First-principles data

At the PBEsol level, Y5Mo2S12 in C2/m shows an atomic volume of 22.0 Å^3/atom.